Within vdW-DF-cx, Ti3MoGe2 (P-3m1, #164) is found to have a formation energy of -0.54 eV/atom.
Sb4S5 (P21, #4) was studied in rVV10, where its formation energy equals -0.25 eV/atom.
Mg2Ge4Te2SSe3 (Cm) was studied in PBEsol, where its formation energy equals -0.47 eV/atom.
Within r2SCAN, CdZn4S4Se (Imm2, #44) is found to have a formation energy of -0.92 eV/atom.
Within r2SCAN, In2AlP2As (P-3m1, #164) is found to have a formation energy of -0.18 eV/atom.
YTiCu (P4/nmm, #129) was studied in r2SCAN, where its formation energy equals -0.10 eV/atom.
In3BN3P (P3m1, #156) was studied in PET-OMAD-S (machine-learned potential), where its formation energy equals -0.08 eV/atom.
Within RPA@r2SCAN, Hf2Ti2O (P-3m1) is found to have a formation energy of -1.02 eV/atom.
Within LDA, ordered CuIn0.5Ga0.5 (P4/mmm, #123) (remark: doubtful: it includes the strain energy of another functional's geometry) is found to have a formation energy of 0.08 eV/atom.
La2PtGe3 (Imm2, #44) was studied in r2SCAN, where its formation energy equals -1.03 eV/atom.
Within PET-OMAD-S+D3(BJ) (machine-learned potential), BiSb3Se6 (Pm) is found to have a formation energy of -0.29 eV/atom.
Within LAK, VSi2C3 (P3m1, #156) (remark: doubtful: it includes the strain energy of another functional's geometry) is found to have a formation energy of -0.09 eV/atom.
Ti2TaW3 (P3m1, #156) was studied in r2SCAN, where its formation energy equals -0.05 eV/atom.
Within SCAN+rVV10, B6Ge (R-3m) is found to have a formation energy of 0.07 eV/atom.
ordered K0.5Li0.5F (C2/m, #12) was studied in PET-MAD-S 1.6 (machine-learned potential), where its formation energy equals -2.98 eV/atom.
Within BEEF-vdW, Sc2Zr3N4 (P-3m1, #164) is found to have a formation energy of -1.61 eV/atom.